r2SCAN+rVV10 run on Rb2PdP2 (130) surface [Cmcm] (remark: may be polar) finished: surface energy γ = 0.52 J m⁻²
r2SCAN run on HfAuSn (111) surface [F-43m] finished: surface energy γ = 0.89 J m⁻²
r2SCAN+rVV10 run on Cs2LiAs7 (10-17) surface [R3m] (remark: perhaps lowered by a distortion) finished: surface energy γ = 0.22 J m⁻²
r2SCAN run on Mn6WO12 (10-10) surface [R-3] finished: surface energy γ = 0.71 J m⁻²
r2SCAN+rVV10 run on ZrPd2Be3 (21-32) surface [P6/mmm] finished: surface energy γ = 2.28 J m⁻²
r2SCAN+rVV10 run on Ba3Ir (010) surface [Cmcm] finished: surface energy γ = 0.36 J m⁻²
r2SCAN+rVV10 run on HgBe4Te5 [I-4m2], (101) surface finished: surface energy γ = 0.52 J m⁻²
r2SCAN run on PtZn4 (111) surface [P2_13] finished: surface energy γ = 1.03 J m⁻²
r2SCAN run on Sc9Re12Ru8N6 (0001) surface [P312] finished: surface energy γ = 1.90 J m⁻²
r2SCAN+rVV10 run on MgPo [F-43m], (211) surface finished: surface energy γ = 0.51 J m⁻²
r2SCAN run on Cs2Sn2O3 (0001) surface [R-3m] finished: surface energy γ = 0.21 J m⁻²
r2SCAN run on Cs2TiSnW2O8(AsO4)2 (01-14) surface [P3] finished: surface energy γ = 0.43 J m⁻²
r2SCAN run on Ba2LaAs2Cl [P-3m1], (01-12) surface finished: surface energy γ = 0.41 J m⁻²
r2SCAN run on AlTi4N5 (110) surface [I4/mmm] finished: surface energy γ = 1.46 J m⁻²
r2SCAN run on TiSnO3 (130) surface [I4/m] finished: surface energy γ = 0.32 J m⁻²
r2SCAN+rVV10 run on ZrTiO4 (001) surface [I4_1/a] finished: surface energy γ = 1.37 J m⁻²